Calculated properties

At the DFT-r2SCAN level, Bi on Si's site next to interstitial Si in diamond cubic Si in Fd-3m (in its lowest form at each charge) shows a transition level above valence band (0/-1) of 0.61 eV, a pressure coefficient of the transition level's height above the valence band (0/-1) of -14 meV/GPa and a pressure coefficient of the transition level's depth below the conduction band (0/-1) of -4 meV/GPa. According to r²SCAN with HSE06 band edges, Pb on Zn's site in zinc-blende ZnS in F-43m (remark: spin-orbit coupling matters here, and is left out; the host's gap may be too narrow) has a transition level above valence band (+2/+1) of 0.55 eV, a transition level below conduction band (+2/+1) of 2.82 eV, a transition level above valence band (+1/0) of 1.18 eV and a transition level below conduction band (+1/0) of 2.19 eV. According to DFT-HSE06, silver on the nitrogen site in freestanding monolayer h-BN (remark: such values missed their lab check) has a transition level above valence band (+2/+1) of -0.65 eV, a transition level relative to the vacuum level (+2/+1) of -7.22 eV, a transition level above valence band (+1/0) of 1.37 eV and a transition level relative to the vacuum level (+1/0) of -5.20 eV. According to DFT-HSE06, Fe_Zn in ordered Mg0.5Zn0.5O in Pmc2_1, no. 26 (an ordered alloy) (remark: less sure for a partly filled d or f shell; the host's gap may be too narrow; this method missed its lab check) has a transition level above valence band (+1/0) of 2.99 eV and a transition level below conduction band (+1/0) of 0.88 eV. According to r²SCAN with HSE06 band edges, Au_i in CaF2 in Fm-3m, no. 225 (remark: a lower state may be missing; the guest may have taken a host atom's site; spin-orbit coupling matters here, and is left out; less sure for a partly filled d or f shell; the host's gap may be too narrow) has a transition level above valence band (+2/+1) of 2.23 eV, a transition level below conduction band (+2/+1) of 7.21 eV, a transition level above valence band (+1/-1) of 5.71 eV and a transition level below conduction band (+1/-1) of 3.73 eV. At the HISS level, the H_i–Ge_Si center in beta-Si3N4 (net spin 1 μB at charge -2 and 0 μB at charge -3, in a metastable form at charge -3) (remark: it has rearranged away from the named sites; one charge is never the lowest (negative U); the pair isn't bound at some charges; this method missed its lab check) shows a transition level above valence band (-2/-3) of 6.44 eV and a transition level below conduction band (-2/-3) of 0.19 eV. At the DFT-HSE06 level, W_i in alpha-Al2O3 (net spin 1 μB at charge +3 and 2 μB at charge +2, in a metastable form at charge +3) (remark: one charge is never the lowest (negative U); the same atoms are lower as another defect) shows a transition level above valence band (+3/+2) of 3.15 eV and a transition level below conduction band (+3/+2) of 4.97 eV. At the dielectric-dependent range-separated hybrid r²SCAN level, Si_Sn in a puckered SnS single layer without substrate (remark: the defect holds the carrier little better than the perfect sheet does; the same atoms are lower as another defect; one charge is never the lowest in HSE06 (negative U); an unsure charge correction; a charge is only barely stable; such values missed their lab check) shows a transition level above valence band (-1/-2) of 2.66 eV, a transition level below conduction band (-1/-2) of 0.42 eV and a transition level relative to the vacuum level (-1/-2) of -3.01 eV. According to HISS, the v_O–Cu_Zn center in ZnO (net spin 1 μB at charge 0 and 0 μB at charge -1) (remark: one charge is never the lowest (negative U); this method missed its lab check) has a transition level above valence band (0/-1) of 2.38 eV and a transition level below conduction band (0/-1) of 1.08 eV. At the rev-vdW-DF2 level, a single Cs atom adsorbed on a suspended 2H-WSe2 monolayer (remark: a shallow level, mostly set by the cell's size; depends on the cell's size; such values missed their lab check) shows a transition level above valence band (+1/0) of 1.25 eV, a transition level below conduction band (+1/0) of 0.35 eV and a transition level relative to the vacuum level (+1/0) of -4.06 eV. At the r²SCAN with HSE06 band edges + a hydrogenic model with r²SCAN's band mass level, Te_As in ordered In0.25Al0.75As in P-43m, no. 215 (an ordered alloy) (remark: this method missed its lab check) shows a transition level above valence band (+1/0) of 2.10 eV and a transition level below conduction band (+1/0) of 0.05 eV. According to DD-RSH-CAM, Pd_i in ordered Hf0.5Zr0.5O2 in P-1, no. 2 (an ordered alloy) (remark: a lower state may be missing; less sure for a partly filled d or f shell; this method missed its lab check) has a transition level above valence band (0/-2) of 5.65 eV and a transition level below conduction band (0/-2) of 0.88 eV.